DFT results

Formula; Symmetry; System; Functional; Remark; Result
K2SeBr6; Fm-3m; -1% uniaxial strain along [110]; PBEsol+D3(BJ); doubtful; hole mass (harmonic mean over directions) 0.836 m_e
Li₂MnFeO₄; P2; -; DFT (PBEsol); -; theoretical band gap 0.00 eV
Bi3InS3Se3; R3m; -; PBE+D3(BJ); -; formation energy -0.46 eV/atom
CsRbSiBrI₅; Imm2; (001) biaxial strain, ε_∥ = +2.4%, ε_⊥ = 0; DFT (PBEsol); -; mean electron effective mass 0.29 m_e